Computed values

BaTiV2O8 [C2/m], neutral vanadium on the Ti site, 48-atom cell; hybrid DFT (HSE06); theoretical highest occupied to lowest unoccupied eigenvalue gap: 2.691 eV; net spin magnetization integrated over the cell: 1 Bohr magnetons; largest local magnetic moment (spin contribution): 0.838 Bohr magnetons
ZrTiO4 [P2/c], (010) surface plane, 10.2 Å film; LAK; EA: 4.7 eV